| formula | symmetry | case | theory | remark | result |
|---|---|---|---|---|---|
| TiSi2 | Cmcm | randomly placed interstitial O atoms, 3.0 per 100 lattice sites | r2SCAN on PBEsol geometries | the interstitials may not be on their most stable site | energy change per interstitial if started instead on the site found by a later DFT search -0.19 eV |
| cubic CoSi$_2$ | Fm$\bar{3}$m | C atoms randomly occupying interstitial sites, 2.9 for every 100 lattice sites, starting position chosen with an ML potential | GGA-PBEsol | the interstitials may not be on their most stable site; not fully relaxed | energy change per interstitial when started instead near Co sites, with those Co atoms pushed between the sites -0.26 eV; per-interstitial energy change if relaxed from the site found by a DFT search instead -0.07 eV |